Computed values

Compound	Space group	Method	States at the Fermi level [per eV per atom]
Al4 La5	C2/m	DFT (r2SCAN)	0.65
Fe1 Nb2 Se10 V1	Pm	r2SCAN+rVV10	0.33
Au1 Ca5 Pd2	I4/mcm	DFT (r2SCAN)	0.61
MnPd2Ag	P4/mmm	DFT (r2SCAN)	0.27
Ac2 Co1 Fe3 Si4	P-4m2	DFT (r2SCAN)	0.52
As4 Hf1 Ni1 Pd3 Ti2	Pm	DFT (r2SCAN)	0.13
Al1 La1 Mg1 Zn1	F-43m	DFT (r2SCAN)	0.30
Ir3 Mg1 Ta2	P4/mmm	DFT (r2SCAN)	0.62